Simulation summary

Within DFT (r2SCAN), Ca2AgGa6Sn (space group P-4m2, #115) is found to have an average Bader volume of Ca of 15.1 Å³, an average Bader volume of Ag of 23.0 Å³, an average Bader volume of Ga of 21.5 Å³ and an average Bader volume of Sn of 25.9 Å³.

CdAl4O7 (space group C2/c) was studied in DFT (r2SCAN), where its average Bader volume of Cd equals 15.5 Å³, its average Bader volume of Al equals 3.5 Å³ and its average Bader volume of O equals 16.6 Å³.

Within DFT (r2SCAN), Er2Au (space group Pnma) is found to have an average Bader volume of Er of 18.8 Å³ and an average Bader volume of Au of 37.7 Å³.

TbAu3Al7 (space group R-3c, #167) was studied in DFT (r2SCAN), where its average Bader volume of Tb equals 17.3 Å³, its average Bader volume of Au equals 35.9 Å³ and its average Bader volume of Al equals 10.2 Å³.

Rh2TiGe (space group I4/mmm, #139) was studied in DFT (r2SCAN), where its average Bader volume of Rh equals 16.6 Å³, its average Bader volume of Ti equals 9.1 Å³ and its average Bader volume of Ge equals 14.1 Å³.

Within DFT (r2SCAN), ScMg4Zn7 (space group P3m1, #156) is found to have an average Bader volume of Sc of 12.6 Å³, an average Bader volume of Mg of 7.2 Å³ and an average Bader volume of Zn of 23.0 Å³.

Within DFT (r2SCAN), TbMo6Se8 (space group R-3, #148) is found to have an average Bader volume of Tb of 17.8 Å³, an average Bader volume of Mo of 14.2 Å³ and an average Bader volume of Se of 25.8 Å³.

BaZnGa2Si (space group Imm2, #44) was studied in DFT (r2SCAN), where its average Bader volume of Ba equals 25.2 Å³, its average Bader volume of Zn equals 17.8 Å³, its average Bader volume of Ga equals 20.2 Å³ and its average Bader volume of Si equals 23.6 Å³.